DD-r²SCAN gives the C_{Si}–C_{Si} pair in beta-Si3N4 (M_tot = 0 μ_B at q = -2, M_tot = 1 μ_B at q = -3, metastable state at q = -2) (remark: it has rearranged away from the named sites; one charge is never the lowest (negative U); such values missed their lab check) a ΔE_rel at q = -2, initial geometry q = -3 of 1.46 eV and a ΔE_rel at q = -3, initial geometry q = -2 of 2.42 eV.
LC-ωPBE-D3(BJ)/SMD//B3LYP-D4 predicts that the splitting of Ge(OH)-OGeOH (GeO model cluster) at the Ge–O bond by H2O2 (its O–O bond remaining unbroken) under aqueous conditions (3 additional explicit H₂O, etchant at 1 mol L⁻¹, associative reaction path) (remark: this method missed its lab check) has a free energy of activation ΔG_act (25 °C, max. rise from reactants or any prior minimum, even off-path) of 35.1 kJ/mol and a log10 of the per-bond transition state theory rate in s⁻¹ at 25 °C in 1 M etchant of 6.7.
r²SCAN molecular dynamics predicts that the recoil ejection of Si(OH)2 from the surface of α-quartz SiO2(0001) with 9.7 geminal silanols per nm² (kick along the outward normal to the group Si(OH)2 as a whole, which has 2 Si-O bonds to the surface and whose Si lies 1.00 Å below the highest atom, 1.44 nm² cell at 0 K, one trajectory after a recoil of 17.04 eV, the departing fragment being the kicked atoms with any ligands that hung on them, less any that have broken away) (remark: may be off, as the trajectory didn't conserve energy well) has a maximum force holding the departing fragment back of 9.38 eV/Å and a height of the departing fragment above its starting position at the greatest restoring force of 1.07 angstrom.
HSE06 predicts that the Al_W-V_S defect pair in a free-standing 2H-WS2 monolayer (remark: such values missed their lab check) has a (−1/−2) thermodynamic transition level above the valence band edge of 2.50 eV, a (−1/−2) thermodynamic transition level below the conduction band edge of -0.14 eV and a (-1/-2) transition level referenced to vacuum of -3.61 eV.
RPBE on rescaled r²SCAN geometries predicts that the interstitial-substitutional C-F pair, with F replacing Ir and displaced from the ideal lattice site, in Ir (Fm-3m) (supercell of 108 sites, d(C–F) = 4.77 Å, no host neighbors in common, CN(C–Ir) = 6, CN(F–Ir) = 3) (remark: not checked against measurements; may include binding to the vacancy beside F; the interaction reaches far, so further shells and periodic images may matter) has a binding energy of the complex (positive if association is favoured) of 0.101 eV.
binary-encounter-Bethe (BEB) theory on G0W0 levels//ωB97X-D3(BJ) predicts that gaseous Cr(OH) (name: hydroxochromium) (remark: not checked against measurements) has a 50 eV total electron ionisation (EI) cross-section of 6.54 Å², a 70 eV total electron ionisation (EI) cross-section of 7.00 Å², a 100 eV total electron ionisation (EI) cross-section of 7.02 Å², a 200 eV total electron ionisation (EI) cross-section of 6.00 Å², a 500 eV total electron ionisation (EI) cross-section of 3.80 Å² and a 1000 eV total electron ionisation (EI) cross-section of 2.38 Å².
LDA gives layered hexagonal (held flat) ZnO with Be on 8.33% of the cation sites (clamped to the wurtzite phase's (0001) plane at -1% biaxial strain, one quasi-random Zn44Be4O48 cell) (remark: not checked against measurements) a unit-cell parameter a of 3.110 angstrom and a c-axis length of 5.092 angstrom.
HSE06 gives Ag on Zn's site in Zn4SeS3 (P-43m) (an ordered alloy) (remark: a further charge may be stable) a most positive stable charge of 0.00 e and a lowest stable defect charge state of -1 e.
ωB97M-V/C-PCM//B3LYP-D4 gives the acid (H3O⁺) hydrolysis of the Y–O bond of the Y silicate cluster model Y(OH)2(H2O)–OSi(OH)3 in water (hydrolytic pathway, 1 M etchant, 3 added explicit waters) (remark: this method missed its lab check; the metal has fewer neighbors than in many solids, so may react far more easily than its film; the metal may hold too few waters; ωB97M-V's barriers on metals are below measured ones; forms with a further bridge, which can be much lower, were left out) a ΔG‡(25 °C, largest rise from reactants or any earlier minimum) of 54.4 kJ/mol and a log10 of the per-bond transition state theory rate in s⁻¹ at 25 °C in 1 M etchant of 3.3.
r²SCAN predicts that an In atom (bonded to 6 O at 2.05 to 2.34 Å) in a-InGaO (In:Ga = 3:1) (sample 5, generated by quenching, no defect introduced) (remark: such values missed their lab check, which had only other elements; a learned potential made the glass) has a C_Q (e²qQ/h) of ¹¹⁵In of -140 MHz and an electric-field-gradient (EFG) asymmetry η of 0.70.
r²SCAN + T-matrix and Boltzmann transport predicts that the S_{O} defect in α-Ga2O3 (neutral charge state, defect density 1×10²⁰ cm⁻³) (remark: this method missed its lab check) has an average phonon-defect relaxation rate 1/τ at 1.5 THz, force-constant change only of 1.1 ns⁻¹, an average phonon-defect relaxation rate 1/τ at 2 THz, force-constant change only of 4.2 ns⁻¹, an average phonon-defect relaxation rate 1/τ at 3 THz, force-constant change only of 75 ns⁻¹, an average phonon-defect relaxation rate 1/τ at 4 THz, force-constant change only of 89 ns⁻¹, an average phonon-defect relaxation rate 1/τ at 6 THz, force-constant change only of 76 ns⁻¹ and an average phonon-defect relaxation rate 1/τ at 8 THz, force-constant change only of 120 ns⁻¹.
HSE06 on r²SCAN+rVV10 geometries predicts that polar orthorhombic (Pca21) ZrO2 with Ga on 12.5% of the cation sites and compensating vacancies on 3.12% of the O sites (εxx = εyy = +2% referred to the polar phase's (001) plane, this phase's own lowest-energy orientation, one SQS realization, Zr28Ga4O62) (remark: not checked against measurements; the best-oriented polar phase is strongly distorted) has a computed bandgap energy (counting any defect levels) of 5.37 eV.
PBEsol predicts that the band of the up-and-down vibration of H bonded to three Ru (one mode per cell) at the reacting site after the step MeOH → OMe* + H* (MeOH dissociates at a bond to H) on Ru(0001), with a quarter layer of O in hcp hollows (2×2) (1.0 nm² per periodic cell) (remark: not checked against measurements; the product may have lower forms) has an integrated IR absorption intensity per cell, polarised along the surface normal of 0.7 km/mol.
r²SCAN+rVV10//rev-vdW-DF2 predicts that the reaction CH3CH2CH2CH* → CH3CH2CH2C* + H* on Rh(100) (remark: the same calculation in rev-vdW-DF2 missed its lab check) has an energy barrier for the surface reaction from the adsorbed initial state of 0.03 eV.
r²SCAN+rVV10//rev-vdW-DF2 predicts that the reaction Ni(CH3NC(CH3)NCH2)(Me-amd)* → Ni(Me-amd)* + CH3NC(CH3)NCH2* on Al-terminated Ni2Al3(10-11) (Me-amd: N,N'-dimethylacetamidinate) (remark: the same calculation in rev-vdW-DF2 missed its lab check) has an energy barrier for the surface reaction from the adsorbed initial state of 0.97 eV.
HSE06-D3(BJ)//r²SCAN+rVV10 gives the reaction Cl* + H* → HCl(g) (recombinative desorption) at neighbouring atoms of two dimers in one row (Ge-Cl and Sn-H) on otherwise H-covered Ge(001) with a (2×1) reconstruction (in-plane supercell area 2.56 nm²) (remark: not checked against measurements) a reaction energy including product desorption of 1.95 eV.
ωB97M-V/SMD//B3LYP-D4 predicts that the first transition state in the aqueous oxidation of the Si-Ge bond of SiH(GeH3)(OH)-GeH3 (a cluster model of SiGe) by H2O2 with F⁻ (3 further explicit waters, etchant at 1 mol/L, its parts already together, multistep oxidation; at this point: Si-O forms and H transfer) has a Wiberg index of the scissile Si–Ge bond to the leaving group of 0.92, a net atomic charge of the silicon centre from intrinsic atomic orbitals of 0.84 e, an IAO charge on the leaving Ge of 0.15 e and a Si-O Wiberg bond order (forming bond) of 0.23.
PBEsol predicts that GaSb (F-43m) (strained along the (110) plane normal, no lateral cell relaxation) (remark: not checked against measurements) has a uniaxial-strain ideal strength σ_ideal at the first Cauchy stress maximum of 10.8 GPa and an engineering tensile strain at peak stress of 27 %.
r²SCAN ΔSCF predicts that the Hf_{La}–Al_{La} pair in hexagonal La2O3 (charge -1, atom: Al with 4 O at 1.77 to 1.84 Å, 1 Hf at 3.14 Å and 2 La at 3.23 Å, part of the defect) (remark: such values missed their lab check, which had only other elements) has an Al 2p core-level binding energy shift relative to substitutional Al on the La site in charge state 0 of -0.22 eV, an initial-state contribution to the Al 2p core-level shift relative to substitutional Al on the La site in charge state 0 of -0.10 eV and a final-state relaxation contribution to the Al 2p BE shift (reference: Al on the La sublattice at charge 0) of -0.12 eV.
ωB97X-D3(BJ) gives the gas-phase ligand exchange AlH(CH3)2 + Si(CH3)3(N(CH3)2) → AlH(N(CH3)2)(CH3) + Si(CH3)4 an entropy of activation at 298 K and 1 bar (singlet pathway, from separated reactants) of -236.7 J/(mol K) and a vibrational zero-point component of Δ‡H on the singlet PES referenced to the separated reactants of 16.6 kJ/mol.
transition-state theory with Eckart tunneling on PBE0-D3(BJ)//ωB97X-D3(BJ) predicts that the gas-phase abstraction Ir(CH3NC(CH3)NCH3)(CO)2 + H → Ir(CH3NC(CH3)NCH2)(CO)2 + H2 (Me-amd: N,N'-dimethylacetamidinate) (remark: not checked against measurements) has a base-10 logarithm of the limiting high-pressure rate constant k∞ in cm³ molecule⁻¹ s⁻¹ at 100 °C of -11.0, a base-10 logarithm of the limiting high-pressure rate constant k∞ in cm³ molecule⁻¹ s⁻¹ at 200 °C of -10.9, a base-10 logarithm of the limiting high-pressure rate constant k∞ in cm³ molecule⁻¹ s⁻¹ at 300 °C of -10.8 and a base-10 logarithm of the limiting high-pressure rate constant k∞ in cm³ molecule⁻¹ s⁻¹ at 400 °C of -10.7.
G0W0@ωB97X-D3(BJ)//ωB97X-D3(BJ) predicts that gaseous ZrCp(OH)3 (name: (cyclopentadienyl)trihydroxozirconium) (remark: not checked against measurements) has a binding energy of occupied level 1 counted down from the HOMO, degenerate levels counted once of 9.1 eV, a binding energy of occupied level 2 counted down from the HOMO, degenerate levels counted once of 10.7 eV, a binding energy of occupied level 3 counted down from the HOMO, degenerate levels counted once of 10.9 eV, a binding energy of occupied level 4 counted down from the HOMO, degenerate levels counted once of 11.8 eV, a binding energy of occupied level 5 counted down from the HOMO, degenerate levels counted once of 11.9 eV and a binding energy of occupied level 6 counted down from the HOMO, degenerate levels counted once of 13.4 eV.
RPBE on r²SCAN geometries gives the recoil ejection of GeCl from the surface of (100)-oriented Si0.5Ge0.5 (2×1 surface reconstruction, termination of 1 Cl/dimer atom) (recoil group: whole GeCl, direction: outward normal, Ge-Si bonds to surface: 3, depth of group's Ge below highest atom: 2.09 Å, cell: 1.22 nm², temperature: 0 K) (remark: not checked against measurements) a neutral GeCl removal energy at frozen geometry of 4.48 eV.
harmonic transition-state theory on r²SCAN+rVV10//rev-vdW-DF2 gives the reaction Si3H8* → SiH3SiHSiH3* + H* on Ni/Si-terminated NiSi(111) with 1.9 dmap (1-dimethylamino-2-propoxide) per nm² preadsorbed (1.54 nm² cell, dmap: 1-dimethylamino-2-propoxide) (remark: the same calculation in rev-vdW-DF2 missed its lab check on clean surfaces' barriers; the layer rearranges into a lower form than its reference; the layer has a lower arrangement that the search missed) a base-10 logarithm of the per-site reverse rate constant in s⁻¹ at 300 °C and unit coverages of -0.2.
r²SCAN predicts that an unsupported (11-20) film with a thickness of 0.65 nm, made of MoP (P-6m2) (thickness: 4 atomic layers, top-side adsorbate: ordered Cl at 5.6 atoms/nm², temperature: 300 K, transport direction: [0001]) (remark: not checked against measurements; magnetic here, unlike the bulk, perhaps spuriously; functionals differ widely on its moments; the adsorbed atoms are so close that they probably repel and overlap) has a ballistic conductance per unit width for a Fermi level shift of -0.2 eV of 4.30 G₀/nm, a ballistic conductance per unit width for a Fermi level shift of -0.1 eV of 4.01 G₀/nm, a ballistic conductance per unit width for a Fermi level shift of +0.1 eV of 3.85 G₀/nm and a ballistic conductance per unit width for a Fermi level shift of +0.2 eV of 4.24 G₀/nm.
r²SCAN predicts that (111) cleavage through a layer of substitutional Fe on Cu sites in Cu (Fm-3m) (4.52 Fe atoms/nm² (1 per 4 primitive surface cells), charge-neutral supercell, cleaved between atomic layers 2.06 Å apart) (remark: not checked against measurements; the guest has several magnetic states, and may not be in the lowest) has a relative change in cohesive strength (peak traction) vs. the pure crystal of 0.7 %.
DD-PBE0 predicts that interstitial H in amorphous In2O3 (in cells of 150 atoms) (remark: a learned potential made the glass; not checked against measurements) has a (+1/-1) transition level standard deviation over samples (most stable site per charge, only hydride configurations in the -1 state) of 0.08 eV.
r²SCAN predicts that the H_{i}–C_{O} pair in sapphire (Al2O3) (overall spin moment 1 μB when the defect charge is 0, 0 μB when it is -1) has a ΔQ (0/-1) of 1.55 amu^½ Å and a ΔR_max between charge states 0 and -1 of 0.52 angstrom.
r²SCAN gives an O atom (bonded to 3 In at 2.12 to 2.19 Å) in amorphous In-Zn oxide (In:Zn = 5:1) (defect-free, quenched sample 3) (remark: such values missed their lab check; a learned potential made the glass) a ¹⁷O quadrupole coupling constant (C_Q) of 5.23 MHz and an electric-field-gradient (EFG) asymmetry η of 0.47.
LC-ωPBE-D3(BJ)/SMD//B3LYP-D4 predicts that the aqueous oxidation of the Si-Ge bond of Si(OH)-Ge at a corner of a ten-atom cage cut from silicon and capped with H, as on a (111) face, with Si elsewhere (a cluster model of SiGe) by H2O2 (3 further explicit waters, etchant at 1 mol/L, multistep oxidation) (remark: this method missed its lab check; in ωB97M-V/SMD it lies below a neighboring minimum, so is no barrier from that side) has a ΔG‡(TS1) vs. separated reactants (Si–O formation + H transfer, 25 °C) of 77.9 kJ/mol.
r²SCAN+rVV10 with HSE06 band edges gives the Mo_{i} defect in 2H-WSe2 (remark: a lower state may be missing; less sure for a partly filled d or f shell; a charge may not be stable) a (+3/+2) thermodynamic transition level above the valence band edge of 0.12 eV and a (+3/+2) thermodynamic transition level below the conduction band edge of 1.38 eV.
r²SCAN gives migration of the sulfur interstitial in rhombohedral LaAlO3 (R-3c) (path: the lowest for long-range travel along one line, charge +2) (remark: rough, as the host's stress is far from linear; a rival form or path lies close; an unconfirmed saddle; not checked against measurements) a ΔVm (> 0 if the migration barrier rises under compression) of 4.3 Å3, a rate of change of the diffusion barrier with equibiaxial tensile strain in the (001) plane of -147 meV/%, a (∂Em/∂ε)_min over orientations, uniaxial stress along [100], tension positive of -102 meV/% and a maximum strain derivative of the migration barrier over orientations, uniaxial stress along [100] (tensile strain positive) of 21 meV/%.